First-principles data

When an ordered monolayer of the carboxylic acid C8H8O2 (R-COOH → RCOO* + H*, R = benzyl, H* on a surface anion) on bare rutile TiO2(110) is calculated with rev-vdW-DF2 (remark: this kind of calculation missed its lab check; sensitive to the slab's thickness; at one density or more, not every molecule is bonded to the surface; at one density or more, protons moved, so the layer isn't quite the equation's product), the optimal packing density among 2.61, 3.49 and 5.23 (lowest energy per molecule) is 2.61 molecules/nm².
When an ordered monolayer of the sulfonic acid C6H6O3S (R-SO3H → RSO3* + ½ H2, R = phenyl) on bare Au(111) is calculated with optB88-vdW on rev-vdW-DF2 geometries (remark: this kind of calculation missed its lab check; without the herringbone reconstruction), the optimal packing density among 3.43, 3.92 and 4.58 (lowest energy per molecule) is 4.58 molecules/nm².
When an ordered monolayer of the aminosilane C14H16F17NSi (O-H* + R-SiMe2(NMe2) → O-SiMe2R* + HNMe2, R = 1H,1H,2H,2H-perfluorodecyl) on Si(111), with one OH on each top Si atom is calculated with BEEF-vdW on rev-vdW-DF2 geometries (remark: this kind of calculation missed its lab check), the optimal packing density among 2.23, 2.61 and 3.13 (lowest energy per molecule) is 2.23 molecules/nm².
We ran rev-vdW-DF2 on an ordered monolayer of the amine C12H27N (R-NH2 → RNH2*, R = dodecyl) on Re(0001) (clean surface) (remark: this kind of calculation missed its lab check) and found that its optimal packing density among 3.81, 4.36 and 5.08 (lowest energy per molecule) is 3.81 molecules/nm².
We ran optB88-vdW on rev-vdW-DF2 geometries on an ordered monolayer of the carboxylic acid C5H10O2 (R-COOH → RCOO* + ½ H2, R = butyl) on Rh(111) (clean surface) (remark: this kind of calculation missed its lab check) and found that its optimal packing density among 4.02, 4.6 and 5.36 (lowest energy per molecule) is 4.60 molecules/nm².
When an ordered monolayer of the carboxylic acid C12H24O3 (R-COOH → RCOO* + ½ H2, R = 11-hydroxyundecyl) on Pt(111) (clean surface) is calculated with rev-vdW-DF2 (remark: this kind of calculation missed its lab check), the optimal packing density among 3.75, 4.28 and 5 (lowest energy per molecule) is 4.28 molecules/nm².
We ran rev-vdW-DF2 on an ordered monolayer of the sulfonic acid C12H26O3S (R-SO3H → RSO3* + H*, R = dodecyl, H* on a surface anion) on uncoated rutile-phase SnO2(110) (remark: this kind of calculation missed its lab check; sensitive to the slab's thickness; at one density or more, not every molecule is bonded to the surface) and found that its optimal packing density among 2.33, 3.11 and 4.66 (lowest energy per molecule) is 2.33 molecules/nm².
When an ordered monolayer of the alcohol C4H10O (R-OH → RO* + ½ H2, R = butyl) on Al(111) (clean surface) is calculated with optB88-vdW on rev-vdW-DF2 geometries (remark: this kind of calculation missed its lab check), the optimal packing density among 3.63, 4.15 and 4.84 (lowest energy per molecule) is 4.84 molecules/nm².
We ran BEEF-vdW on rev-vdW-DF2 geometries on an ordered monolayer of the amine C12H27N (R-NH2 → RNH2*, R = dodecyl) on Nb(110) (clean surface) (remark: this kind of calculation missed its lab check) and found that its optimal packing density among 3.72, 4.34 and 5.21 (lowest energy per molecule) is 4.34 molecules/nm².
We ran rev-vdW-DF2 on an ordered monolayer of the alkyne C8H6 (Ge-H* + R-C≡CH → Ge-CH=CHR*, R = phenyl) on Ge(111) surface whose outermost atoms are each bonded to one terminal H (remark: this kind of calculation missed its lab check) and found that its grafting density that minimizes the energy per molecule (candidates 3.61 and 4.81) is 3.61 molecules/nm².
When an ordered monolayer of the alcohol C12H26O (R-OH → RO* + ½ H2, R = dodecyl) on Ta(110) (clean surface) is calculated with optB88-vdW on rev-vdW-DF2 geometries (remark: this kind of calculation missed its lab check), the optimal packing density among 3.72, 4.35 and 5.21 (lowest energy per molecule) is 3.72 molecules/nm².
We ran r2SCAN+rVV10 on rev-vdW-DF2 geometries on an ordered monolayer of the sulfonic acid C6H6O3S (R-SO3H → RSO3* + H*, R = phenyl, H* on a surface anion) on bare α-Al2O3(1-102) slab (remark: this kind of calculation missed its lab check) and found that its grafting density that minimizes the energy per molecule (candidates 2.74 and 4.11) is 4.11 molecules/nm².